First-principles data

| formula | space group | functional | remark | mixing enthalpy with respect to P4/mmm CoNi₂Si₃ and P4/mmm RhNi₂Si₃ [meV atom⁻¹] |
|---|---|---|---|---|
| CoRhNi₄Si₆ (cobalt rhodium nickel silicide) | I4/mmm | WC | doubtful: it includes the strain energy of another functional's geometry | 17.21 |